Calculated properties

Within ωB97X-D3(BJ), the reactant complex of the gas-phase protolysis Pt(CH3)2(cod) + CH3CH(CH3)OH → Pt(CH3CH(CH3)O)(CH3)(cod) + CH4 (singlet; cod: 1,5-cyclooctadiene) is found to have a Pt-C distance (bond that the reaction breaks) of 2.06 Å, a Pt-C Mayer bond order (bond that the reaction breaks) of 0.99, a H-O distance (bond that the reaction breaks) of 0.97 Å, a H-O Mayer bond order (bond that the reaction breaks) of 0.87, a Pt-O distance (bond that the reaction forms) of 3.40 Å and a Pt-O Mayer bond order (bond that the reaction forms) of 0.07. gaseous W(NtBu)(NMe2)2 (name: (tert-butylimido)bis(dimethylamido)tungsten) was studied in G0W0@ωB97X-D3(BJ)//ωB97X-D3(BJ) (remark: not checked against measurements), where its binding energy of occupied level 19 (counted from the highest, with levels of like energy grouped) equals 20.1 eV, its binding energy of occupied level 20 (counted from the highest, with levels of like energy grouped) equals 22.1 eV, its binding energy of occupied level 21 (counted from the highest, with levels of like energy grouped) equals 22.8 eV, its binding energy of occupied level 22 (counted from the highest, with levels of like energy grouped) equals 22.9 eV, its binding energy of occupied level 23 (counted from the highest, with levels of like energy grouped) equals 26.4 eV and its binding energy of occupied level 24 (counted from the highest, with levels of like energy grouped) equals 27.4 eV. a single Bi adatom on bare CoSi2(111), ending in a Si-Co-Si trilayer was studied in RPBE (remark: the same calculation in r2SCAN+rVV10 missed its lab check on barriers), where its hopping diffusion barrier in the easiest direction equals 0.656 eV. Within DFT-r2SCAN, Pt at the Σ9 (221)[1-10] symmetric tilt grain boundary in bcc Mo (one solute atom per 0.89 nm²) (remark: only its sign was checked against measurements) is found to have a Rice-Wang change in the work of separation per solute atom (negative if embrittling) (solute at its most stable site on either fracture surface) of 0.03 eV and a change in the work of separation per area (solute at its most stable site on either fracture surface) of 0.01 J/m². adsorption structure of CF2 on bare, non-hydroxylated m-ZrO2(001) (coverage 0.93 per nm², reacted: split into CF (on O and Zr) and F (on Zr), 1 C-F bond opened) was studied in ωB97M-V//r2SCAN+rVV10 (remark: not checked against measurements; the surface is metastable, as it has a lower form; other products may be lower), where its reactive adsorption energy from the gas (negative if exothermic) equals -4.42 eV. Within ωB97M-V//ωB97X-D3(BJ), gaseous SeCl(OtBu) (name: (tert-butoxo)chloroselenium) (remark: the ion is at best metastable) is found to have a change in the cation's energy on relaxing from the neutral's geometry of -0.28 eV. an O vacancy near the interface of amorphous Al2O3 on amorphous SiO2 (6.1 Å into the amorphous SiO2 from interface 1, total charge +1, reaction: among the atoms of Si-H-Si, a step that breaks Si-H and forms O-H) was studied in r2SCAN + harmonic transition-state theory (remark: one path at one site in one model; a more direct path may be much lower; may include a change elsewhere in the stack; more than one step, with one saddle converged; only H's modes are counted; no tunnelling; not checked against measurements), where its kinetic isotope effect on the forward rate, hydrogen over deuterium (at 125 °C) equals 2.3, its kinetic isotope effect on the forward rate, hydrogen over deuterium (at 400 °C) equals 1.8, its kinetic isotope effect on the reverse rate, hydrogen over deuterium (at 125 °C) equals 4.4 and its kinetic isotope effect on the reverse rate, hydrogen over deuterium (at 400 °C) equals 2.5. interstitial hydrogen in amorphous indium tungsten zinc oxide (In:W:Zn = 3:1:2) (realization no. 3 of the 155-atom cell) was studied in DD-PBE0 + transition-state theory with r2SCAN prefactors (remark: a learned potential made the glass; the activation energy is too high, to judge by measurements on In-Ga-Zn oxides), where its log10 of the defect's diffusivity in cm²/s (charge +1, at 100 °C) equals -18.3, its log10 of the defect's diffusivity in cm²/s (charge +1, at 200 °C) equals -14.7, its log10 of the defect's diffusivity in cm²/s (charge +1, at 300 °C) equals -12.3 and its log10 of the defect's diffusivity in cm²/s (charge +1, at 400 °C) equals -10.7. AlCl* dissociation to Al* + Cl* on O-precovered (8.9 nm⁻²) Al/Rh-terminated RhAl(110) (supercell area of 1.01 nm²) was studied in RPBE//rev-vdW-DF2 (remark: the surface itself rearranges; the layer rearranges into a higher form than its reference, and a lower one may exist; the saddle has no imaginary mode on a rigid slab; may include a further rebuilding of the surface), where its activation barrier from the adsorbed reactant equals 1.74 eV. Within r2SCAN + T-matrix and Boltzmann transport, a manganese atom occupying a zinc lattice site (Mn(Zn)) in zinc indium gallium oxide (ZnInGaO4) (R3m) (ordered cell, q = +3, 2 unpaired spins, no phonon-electron scattering, isotropic average) (remark: this method missed its lab check on dopants that give free carriers; the defect's scattering is probably a little low; leaves out scattering by the defect's spin or reorientation; the real, disordered material conducts heat much less well) is found to have a lattice thermal conductivity at 300 K (1e17 defects/cm³) of 24.0 W/(m K), a lattice thermal conductivity at 300 K (1e18 defects/cm³) of 23.7 W/(m K), a lattice thermal conductivity at 300 K (1e19 defects/cm³) of 22.1 W/(m K), a lattice thermal conductivity at 300 K (1e20 defects/cm³) of 16.0 W/(m K) and a lattice thermal conductivity at 300 K (1e21 defects/cm³) of 8.52 W/(m K). An O atom (bonded to 4 In; 3.63 Å from the defect) at an O vacancy (charge +2; the missing O was bonded to 3 In; nearest metals In at 2.0 Å, In at 2.1 Å, In at 2.2 Å, In at 3.4 Å and In at 3.6 Å) in amorphous In2O3 was studied in DFT-r2SCAN (remark: not checked against measurements; a learned potential made the glass; without the cell's charged background, about 0.2 eV higher per unit of positive charge; with the core hole its sign may differ), where its initial-state O 1s binding-energy shift (relative to its element's mean in the defect-free film) equals -0.20 eV and its initial-state O 1s binding-energy shift (relative to the same atom without the defect) equals -0.04 eV. Within HSE06 (relaxed in HSE06), interstitial F in amorphous In-Ga-Zn oxide (In:Ga:Zn = 2:2:1) (mean over sites) (remark: a learned potential made the glass; not checked against measurements; a lower hop is often missed; one hop doesn't show how mobile it is) is found to have a lowest single-hop barrier (charge -1, F moves to another place) of 0.85 eV. Within r2SCAN with semicore states, an In atom (bonded to 5 O at 2.06 to 2.23 Å) in amorphous indium gallium zinc oxide with an atomic ratio of In:Ga:Zn = 4:1:1 (defect-free, melt-quenched sample 7) (remark: such values missed their lab check, which had only other elements; a learned potential made the glass) is found to have a quadrupole coupling C_Q of ¹¹⁵In of 213 MHz. A C atom (bonded to N and 3 C) of intact adsorbed tBuNH2 on adsorbate-free Cu (111) facet (adsorbed at a surface density of 1.14 × 10¹⁴ per cm²) was studied in r2SCAN+rVV10, where its bond length C-N equals 1.50 Å, its shortest bond length C-C equals 1.52 Å, its longest bond length C-C equals 1.53 Å and its height above the adsorbate-free surface's top heavy atom equals 3.4 Å. Within r2SCAN+rVV10, a Cl monomer on bare GaAs(110) (remark: not checked against measurements) is found to have an adsorption energy from the free atom (negative if bound) of -2.604 eV. Within LAK on r2SCAN geometries, a Zn atom (bonded to 4 O at 1.97 to 1.98 Å) in amorphous oxide of Ga and Zn in the atomic ratio 2:1 (defect-free, melt-quenched sample 8) (remark: such values missed their lab check; a learned potential made the glass) is found to have a quadrupole coupling C_Q of ⁶⁷Zn of -9.5 MHz. The reaction Sn-O + NH3 → Sn-NH2 + H-O of one molecule with one Sn-O bond in ZnSnO3 in non-crystalline form (single typical site, bond length 2.06 Å, first shell of target Sn: 6 O, of leaving O: 2 Zn and 2 Sn, angles to the bond at O: 91°, 98°, 104°) was studied in transition-state theory on r2SCAN+rVV10 (remark: not checked against measurements; a learned potential made the glass; other bonds change too; the search is unsure in glasses with a metal; includes the molecule's move from another atom, where it may react more easily; rough, as the saddle's unstable mode wasn't resolved; the attacked bond doesn't fully break; no tunnelling or back reaction), where its log10 of the rate constant in s⁻¹ (once the molecule is beside the bond, 400 °C) equals 8.4 and its log10 of the rate constant in s⁻¹ (once the molecule is beside the bond, 900 °C) equals 10.5. substitutional Pt replacing one Si atom at a depth of 0.3 Å beneath the Si-terminated C49-TiSi2(021) surface (axes a < c < b) was studied in rev-vdW-DF2 (remark: the real surface would probably be partly covered by its own adatoms), where its height of Pt above the clean surface's top atoms equals -0.40 Å, its displacement of Pt from the lattice site equals 0.50 Å, its distance from Pt to the nearest Si equals 2.54 Å, its distance from Pt to the nearest Ti equals 2.60 Å, its Bader charge of Pt equals -1.04 e and its largest displacement of a host atom equals 0.29 Å. the gas-phase silylation Co(tmeda)Cl2 + SiHCl3 → Co(SiCl3)(tmeda)Cl + HCl (tmeda: tetramethylethylenediamine) was studied in transition-state theory with Eckart tunneling on PW6B95-D3(BJ)//ωB97X-D3(BJ) (remark: not checked against measurements), where its log10 of the rate constant in cm³ molecule⁻¹ s⁻¹ (100 °C, high-pressure limit) equals -35.7, its log10 of the rate constant in cm³ molecule⁻¹ s⁻¹ (200 °C, high-pressure limit) equals -31.4, its log10 of the rate constant in cm³ molecule⁻¹ s⁻¹ (300 °C, high-pressure limit) equals -28.6 and its log10 of the rate constant in cm³ molecule⁻¹ s⁻¹ (400 °C, high-pressure limit) equals -26.6. gaseous BCl2(SMe) (name: dichloro(methanethiolato)borane) was studied in binary-encounter-Bethe (BEB) theory on G0W0 levels//ωB97X-D3(BJ) (remark: this method missed its lab check), where its peak total electron-impact ionization cross section equals 15.3 Å². B4 Zn0.67Mg0.33O with 2.08% S occupancy of the anion site (zero stress, one Zn32Mg16O47S SQS supercell, coherent switching path through the planar layered-hexagonal structure) was studied in DFT-r2SCAN (remark: the same calculation in r2SCAN+rVV10 missed its lab check; real films switch at far lower fields), where its intrinsic coercive field from the path's steepest slope (forward) equals 13.6 MV/cm and its intrinsic coercive field from the path's steepest slope (backward) equals 12.8 MV/cm. the reactant complex of the gas-phase protolysis Ir(CH2CHCHCH2)Cp + HCl → Ir(CH2CHCHCH2)Cl + CpH (singlet state) was studied in ωB97M-V//ωB97X-D3(BJ) (remark: not checked against measurements), where its enthalpy at 298 K relative to the separated reactants equals -31.8 kJ/mol. An ordered monolayer of the thiol C4H10S (R-SH → RS* + ½ H2, R = butyl) on Pd(111) (clean surface) was studied in BEEF-vdW on rev-vdW-DF2 geometries (remark: this kind of calculation missed its lab check; r2SCAN+rVV10's magnetism here may be an artefact), where its packing density with the lowest energy per molecule (out of 3.81, 4.36 and 5.09) equals 3.81 molecules/nm². Within r2SCAN molecular dynamics, the recoil ejection of Zn(SH) from the surface of zinc-blende ZnS(110), with one H2S for each top Zn, a third of them split into SH and H (surface-normal impulse toward the vacuum on all of Zn(SH), linked to the slab by 3 Zn–S bonds, its Zn located 2.71 Å below the uppermost atom, 1.22 nm² cell at 0 K) (remark: not checked against measurements; the threshold for a recoil of one of its atoms alone could be quite different) is found to have a threshold recoil energy of 10.6 eV and a ratio of the threshold recoil energy to the frozen-atom removal energy of 2.05.